Simulation summary

Task: estimate the r2SCAN result for an ultrathin sheet of Bi2Sb2S3Te3.
Answer: ionization potential (IP) 5.25 eV